formula & symmetry & functional & DOS within ~0.4 eV of E$_F$ [states/eV per atom] \\
\hline
trigonal TaTiN$_2$ & No. 157 & HISS & 0.245 \\